Formula, System, Method, Remark, "ETS − EIS, with the adsorbed state as initial state (IS) [eV]", Transition-state energy relative to the separated reactants [eV]
"Ge(100)-(2×1), with one H on each dimer atom", "reaction Ge-H* + SiCl4 → Ge-Cl* + SiHCl3, 1.28 nm² cell", r²SCAN+rVV10, this method missed its lab check on barriers, 1.49, 1.16